At the PBEsol level, orthorhombic TiPtSi (No. 62) (biaxially strained by +2% in the (010) plane, cell otherwise fixed) shows an energy relative to the unstrained cell of 16.27 meV/atom and a mean in-plane stress, positive in tension of 8.537 GPa.

According to MACE-MPA-0 (machine-learned potential), trigonal LaAgZnAs₂ (No. 156) ([1-100]–[0001] shear strain: +1.8%) has an energy relative to the unstrained cell of 0.259 meV/atom and a shear stress of 0.218 GPa.

According to PET-OMAD-S (machine-learned potential), Ga3AlAs4 (Pmm2) (+3% uniaxial strain along [100]) has an energy relative to the unstrained cell of 5.681 meV/atom and a uniaxial stress, positive in tension of 2.660 GPa.

At the PBE level, orthorhombic TaNbO₅ (No. 25) (biaxially strained by +2% in the (100) plane) shows an energy relative to the unstrained cell of 8.713 meV/atom and a mean in-plane stress, positive in tension of 4.841 GPa.

At the r²SCAN+D3(BJ) level, hexagonal Mo₃SnS₈ (No. 187) (biaxially strained by +1% in the (0001) plane, cell otherwise fixed) shows an energy relative to the unstrained cell of 2.958 meV/atom and a mean in-plane stress, positive in tension of 2.653 GPa.

At the PET-OMAD-S (machine-learned potential) level, rhombohedral ordered Ga₀.₅Al₀.₅As₀.₅Sb₀.₅ (No. 160) (+0.5% [0001] uniaxial strain) shows an energy relative to the unstrained cell of 0.194 meV/atom and a uniaxial stress, positive in tension of 0.486 GPa.

At the LDA level, tetragonal tin(II) fluoride (No. 92) (-1.6% [100] uniaxial strain) (remark: doubtful: it includes the strain energy of another functional's geometry) shows an energy relative to the unstrained cell of -1.169 meV/atom.

According to r²SCAN+D3(BJ), tetragonal MgSn₅O₆ (No. 99) (biaxially strained by -1.5% in the (001) plane) has an energy relative to the unstrained cell of 5.154 meV/atom and a mean in-plane stress, positive in tension of -3.059 GPa.

According to PBEsol, monoclinic Co₄Cu (No. 8) (-3% [100] uniaxial strain) (remark: doubtful) has an energy relative to the unstrained cell of 7.889 meV/atom.

According to PET-MAD-S 1.6+D3(BJ) (machine-learned potential), cubic perovskite cesium calcium chloride (No. 221) (biaxially strained by +1.5% in the (110) plane) has an energy relative to the unstrained cell of 2.203 meV/atom and a mean in-plane stress, positive in tension of 0.740 GPa.

At the GFN1-xTB (tight binding) level, trigonal Ga₂InN₃ (No. 164) (+2% [11-20] uniaxial strain) shows an energy relative to the unstrained cell of 2.289 meV/atom and a uniaxial stress, positive in tension of 3.032 GPa.

At the MACE-MPA-0 (machine-learned potential) level, tetragonal FeRuCo₃Ni₃ (No. 115) (-2% [100] uniaxial strain) shows an energy relative to the unstrained cell of 2.308 meV/atom and a uniaxial stress, positive in tension of -3.132 GPa.

At the MACE-MPA-0 (machine-learned potential) level, rhombohedral barium titanium oxide (+2% [0001] uniaxial strain) shows an energy relative to the unstrained cell of 3.197 meV/atom and a uniaxial stress, positive in tension of 3.657 GPa.

According to r²SCAN+D3(BJ), TiPt3Se8 (C2/m) (-2.4% biaxial strain in the (100) plane) has an energy relative to the unstrained cell of 9.902 meV/atom and a mean in-plane stress, positive in tension of -3.248 GPa.

At the MACE-MPA-0 (machine-learned potential) level, trigonal ordered In₀.₅Al₀.₅N (No. 156) (+1.5% [0001] uniaxial strain) shows an energy relative to the unstrained cell of 2.759 meV/atom and a uniaxial stress, positive in tension of 4.485 GPa.

According to GFN1-xTB (tight binding), CaF2-type cobalt disilicide (-0.5% [111] uniaxial strain) has an energy relative to the unstrained cell of 0.135 meV/atom and a uniaxial stress, positive in tension of -0.718 GPa.